[r²SCAN+rVV10] LiCa2PuTe4 (space group #10): hole effective mass along b = 0.29 m0, hole effective mass at 20° from the c axis = 0.66 m0, valence-band hole effective mass at an angle of 20° to the reciprocal axis a* = 1.3 m0
[r2SCAN meta-GGA] FePt4Ag (space group #123): interband imaginary permittivity ε″ at 0.5 eV = 54, interband imaginary permittivity ε″ at 0.75 eV = 41, interband imaginary permittivity ε″ at 1 eV = 39, interband imaginary permittivity ε″ at 1.25 eV = 36, interband imaginary permittivity ε″ at 1.5 eV = 33, interband imaginary permittivity ε″ at 2 eV = 23
[r2SCAN meta-GGA] Ti10AuSb5 (space group #97): modulus of rigidity = 67.2 GPa, Young's modulus = 172 GPa, Poisson ratio (ν) = 0.28, volumetric mass density = 7.28 g/cm3, bulk modulus (K) = 130 GPa, universal elastic anisotropy (AU) = 0.27
[r2SCAN meta-GGA] Ba3Y2ReO9 (space group P-3m1): magnitude of the Re spin magnetic moment with spin-orbit coupling = 0.40 μ_B, net spin magnetic moment including spin–orbit interaction = 0.91 μB per formula unit